First-principles data

low quartz (SiO2), nitrogen–gallium defect pair (N_O–Ga_Si), ground-state structure at each charge state q / HSE06 (remark: the supercell may bias an open shell's anisotropy; not checked against measurements) / biaxial strain coefficient of the formation energy, (001) plane, tensile strain positive, charge state q = 0 -65 meV/% / lowest slope of formation energy vs. tensile strain among defect orientations, uniaxial stress along [100], charge 0 -57 meV/% / strain sensitivity of the defect formation energy under [100] uniaxial tensile stress, signed maximum over orientations (q = 0) -1 meV/%
monoclinic ZrO2 (P21/c), yttrium–niobium defect pair (Y_Zr–Nb_Zr), ground-state structure at each charge state q / HSE06 (remark: the supercell may bias an open shell's anisotropy; not checked against measurements) / change in formation energy per unit tensile biaxial strain in the (001) plane for charge state +1 with the Fermi level at the valence band maximum -29 meV/% / dE^f/dε under [100] uniaxial tension, charge state +1, EF = EV -5 meV/%
monoclinic HfO2, copper–sulfur defect pair (Cu_i–S_O), ground-state structure at each charge state q / DD-r²SCAN (remark: the supercell may bias an open shell's anisotropy; not checked against measurements) / change in formation energy per unit tensile biaxial strain in the (001) plane for charge state +2 with the Fermi level at the valence band maximum -350 meV/% / dE^f/dε under [100] uniaxial tension, charge state +2, EF = EV -33 meV/%